TASK run on interstitial O near the interface of monoclinic HfO2(001) on amorphous SiO2, 2.2 Å into the monoclinic HfO2 from interface 1, bonded to 2 Hf + 1 O at charge +2, bonded to 2 Hf + 1 Si at charge -2 (remark: one site in one model; shallow levels aren't counted; the defect moves or rebonds away from this site; its depth differs with its charge) finished: stable charge with the Fermi level at the VBM of monoclinic HfO2 = 2 e, stable charge with the Fermi level at the CBM of monoclinic HfO2 = -2 e